Calculated properties

Formula & Symmetry & Method & Density [g/cm^3] & Mean nearest-neighbour distance [Å] & Cell length b [Å] & Lattice constant c [Å] & Mean Pd-site bond distance (CN = 9) [Å] \\
\hline
BaPd & Pnma & DFT (PBEsol) & 6.879 & 3.036 & 4.592 & 6.170 & 3.190 \\